{"compound": "CrGeO4", "space_group": "I41md", "system": "neutral O vacancy (next to 2 Cr and 1 Ge), 36-atom cell, from the pure elements", "method": "PBEsol", "formation energy E_f [eV]": 3.56}
{"compound": "Ti2TaAg3Al6", "space_group": "I4mm", "system": "neutral Ti-on-Ta antisite, 48-atom cell, from the pure elements", "method": "r2SCAN", "formation energy E_f [eV]": -0.32}
{"compound": "Hf3Pt2NiAl3", "space_group": "P31m", "system": "neutral Ni_Pt center, 27-atom host supercell, chemical potentials taken from the elemental phases", "method": "rSCAN", "remark": "doubtful: it includes the strain energy of another functional's geometry", "formation energy E_f [eV]": 1.45}
{"compound": "CrPt6Sb", "space_group": "P4/mmm", "system": "neutral V_Pt center (next to 2 Cr, 8 Pt and 2 Sb), 32-atom host supercell, chemical potentials taken from the elemental phases", "method": "HSE06", "remark": "doubtful: it includes the strain energy of another functional's geometry", "formation energy E_f [eV]": 0.95}
{"compound": "Ga3AlSb4", "space_group": "Amm2", "system": "neutral V_Sb center (next to 2 Al and 2 Ga), 32-atom host supercell, chemical potentials taken from the elemental phases", "method": "r2SCAN", "remark": "doubtful: it includes the strain energy of another functional's geometry", "formation energy E_f [eV]": 3.59}
{"compound": "SrAg4", "space_group": "I4/mmm", "system": "neutral V_Ag center (5-fold site), Ag-rich case, periodic cell with 25 atoms", "method": "HSE06", "remark": "doubtful: it includes the strain energy of another functional's geometry", "formation energy E_f [eV]": 0.32}
{"compound": "IrCo6Pt", "space_group": "Pmmm", "system": "neutral V_Pt center, 32-atom host supercell, chemical potentials taken from the elemental phases", "method": "PBEsol", "formation energy E_f [eV]": 1.93}
{"compound": "Ta2W3S9Se", "space_group": "R3m", "system": "neutral S vacancy (site 7 of 9), 45-atom cell, from the pure elements", "method": "MACE-MPA-0 (machine-learned potential)", "remark": "doubtful: it includes the strain energy of another functional's geometry", "formation energy E_f [eV]": 2.44}
{"compound": "Nb3Cu", "space_group": "P4/nmm", "system": "neutral O_i center, Cu-rich case, periodic cell with 32 atoms", "method": "HSE06", "remark": "doubtful: it includes the strain energy of another functional's geometry", "formation energy E_f [eV]": -3.30}
{"compound": "Ga2Al3N5", "space_group": "R3m", "system": "neutral V_N center (site 5 of 5), 40-atom host supercell, chemical potentials taken from the elemental phases", "method": "r²SCAN+D3(BJ)-ATM", "remark": "doubtful: it includes the strain energy of another functional's geometry", "formation energy E_f [eV]": 5.90}
{"compound": "AgHg2InSe4", "space_group": "I-42m", "system": "neutral H_i center, 32-atom host supercell, chemical potentials taken from the elemental phases", "method": "r2SCAN", "formation energy E_f [eV]": 1.14}
{"compound": "CaCu8As4", "space_group": "I4/m", "system": "neutral V_Cu center (11-fold site), 26-atom host supercell, chemical potentials taken from the elemental phases", "method": "r2SCAN", "formation energy E_f [eV]": 0.40}
{"compound": "Nb3MoRu2", "space_group": "P4/mmm", "system": "neutral V_Ru center, 24-atom host supercell, chemical potentials taken from the elemental phases", "method": "PBEsol", "formation energy E_f [eV]": 1.87}
{"compound": "TiMoAl6", "space_group": "P4/mmm", "system": "neutral N interstitial, 32-atom cell, from the pure elements", "method": "PBEsol", "formation energy E_f [eV]": -0.33}
{"compound": "Zr3CoPtNiAl3", "space_group": "P3", "system": "neutral O interstitial, 27-atom cell, from the pure elements", "method": "TM", "remark": "doubtful: it includes the strain energy of another functional's geometry", "formation energy E_f [eV]": -2.23}
{"compound": "Ba4Zn4N", "space_group": "I4/mmm", "system": "neutral V_N center, 36-atom host supercell, chemical potentials taken from the elemental phases", "method": "PBEsol", "formation energy E_f [eV]": 1.10}
{"compound": "La4Te7", "space_group": "Cmm2", "system": "neutral V_La center, La-rich case, periodic cell with 33 atoms", "method": "LDA", "remark": "doubtful: it includes the strain energy of another functional's geometry", "formation energy E_f [eV]": 5.18}
{"compound": "full-Heusler VRu2Ga", "system": "neutral Ru_Ga center, 32-atom host supercell, chemical potentials taken from the elemental phases", "method": "r²SCAN+SOC", "formation energy E_f [eV]": 2.85}
{"compound": "Ba3Mn2WO9", "space_group": "P-3m1", "system": "neutral V_O center (next to 1 Mn and 1 W), 30-atom host supercell, chemical potentials taken from the elemental phases", "method": "r2SCAN", "formation energy E_f [eV]": 4.97}
{"compound": "In4Se3S", "space_group": "P-3m1", "system": "neutral V_S center, 48-atom host supercell, chemical potentials taken from the elemental phases", "method": "r²SCAN+rVV10", "formation energy E_f [eV]": 2.92}
{"compound": "TiTaW14", "space_group": "Cmmm", "system": "neutral V_W center (site 3 of 6), 32-atom host supercell, chemical potentials taken from the elemental phases", "method": "PBEsol", "formation energy E_f [eV]": 3.81}
{"compound": "Pb7SnS4Se4", "space_group": "P2/m", "system": "neutral Se vacancy, 32-atom cell, from the pure elements", "method": "PBEsol", "remark": "doubtful", "formation energy E_f [eV]": 2.12}
{"compound": "Au2InSn3", "space_group": "P-6m2", "system": "neutral In-on-Au antisite (next to 1 Au, 1 In and 6 Sn), 36-atom cell, from the pure elements", "method": "r2SCAN", "remark": "doubtful", "formation energy E_f [eV]": 0.44}
{"compound": "CaY2Ag6", "space_group": "P6/mmm", "system": "neutral V_Y center, 27-atom host supercell, chemical potentials taken from the elemental phases", "method": "OFR2", "remark": "doubtful: it includes the strain energy of another functional's geometry", "formation energy E_f [eV]": 2.51}
{"compound": "MgLaAu4Zn2", "space_group": "R-3m", "system": "neutral V_La center, 32-atom host supercell, chemical potentials taken from the elemental phases", "method": "LDA", "remark": "doubtful: it includes the strain energy of another functional's geometry", "formation energy E_f [eV]": 4.63}
{"compound": "Ti2Ta3Ge3", "space_group": "P63/mcm", "system": "neutral Ti_Ta center, 32-atom host supercell, chemical potentials taken from the elemental phases", "method": "LDA", "remark": "doubtful: it includes the strain energy of another functional's geometry", "formation energy E_f [eV]": -0.89}
{"compound": "Sr3Lu4O9", "space_group": "R3", "system": "neutral Lu_Sr center (site 1 of 3), 32-atom host supercell, chemical potentials taken from the elemental phases", "method": "r²SCAN+D3(BJ)-ATM", "formation energy E_f [eV]": 1.10}
{"compound": "Ir3Pt", "space_group": "I4/mmm", "system": "neutral C_i center, Pt-rich case, periodic cell with 32 atoms", "method": "PBEsol", "formation energy E_f [eV]": 2.11}
{"compound": "Sc4GeAsTe2", "space_group": "P2/m", "system": "neutral Ge vacancy, 32-atom cell, from the pure elements", "method": "LDA", "remark": "doubtful: it includes the strain energy of another functional's geometry", "formation energy E_f [eV]": 3.02}
{"compound": "Hf8C3N3", "space_group": "P-1", "system": "neutral V_C center (site 1 of 2), 28-atom host supercell, chemical potentials taken from the elemental phases", "method": "r2SCAN", "formation energy E_f [eV]": 1.96}
{"compound": "MgNi", "space_group": "P63/mmc", "system": "neutral C interstitial, 36-atom cell, Ni-rich", "method": "MACE-MPA-0 (machine-learned potential)", "formation energy E_f [eV]": 1.03}
{"compound": "BaPbCl4", "space_group": "P4/mmm", "system": "neutral Ba_Pb center, 24-atom host supercell, chemical potentials taken from the elemental phases", "method": "BLYP", "formation energy E_f [eV]": -4.55}